{"compound": "Cu4TlTeSe2(103) surface", "space_group": "P4/mmm, No. 123", "method": "r²SCAN", "electron work function [eV]": 4.62}
{"compound": "Y3Th6N8", "space_group": "P-31m", "system": "(2-1-11) surface", "method": "r²SCAN", "electron work function [eV]": 2.72}
{"compound": "Ni2LiSi(331) surface", "space_group": "Fm-3m, No. 225", "system": "non-spin-polarized", "method": "r²SCAN", "electron work function [eV]": 3.76}
{"compound": "Ti3SiC2", "space_group": "P63/mmc", "system": "(10-10) surface", "measured": "Ti3SiC2 (P63/mmc): work function 5.07 eV", "method": "r²SCAN", "electron work function [eV]": 4.01}